Simulation summary

Compound  Space group  Theory  Debye mean of the sound speeds [km/s]  Highest sound speed in any direction [km/s]  Lowest sound speed in any direction [km/s]  Acoustic impedance of a polycrystal [MRayl]  Least lattice thermal conductivity at 300 K by Cahill's model [W/(m K)]
monoclinic Ni<sub>5</sub>O<sub>8</sub>  P2/m, No. 10  r2SCAN+U  3.32  8.16  1.90  28.9  1.22
marcasite lithium superoxide  Pnnm, No. 58  r2SCAN  4.31  8.02  2.99  15.9  1.48
trigonal As<sub>2</sub>GaGe<sub>2</sub>LiSi<sub>5</sub>  P31m, No. 157  r2SCAN+rVV10  3.15  6.56  1.91  20.0  0.75
triclinic silver metatitanate  P-1, No. 2  r2SCAN+U  1.73  6.31  0.66  27.8  0.68